{"compound": "CH₃OH* → CH₂OH* + H* step on the (0001) facet of Ru precovered with 0.6 p-cymene per nm²", "system": "1.59 nm² cell, cymene: p-cymene", "method": "harmonic transition-state theory on r²SCAN+rVV10//rev-vdW-DF2", "remark": "the same calculation in rev-vdW-DF2 missed its lab check on clean surfaces' barriers; any barrier to entering the layer is left out", "log10 of the reaction probability per collision from the gas (300 °C, if the layer doesn't block it)": -1.8}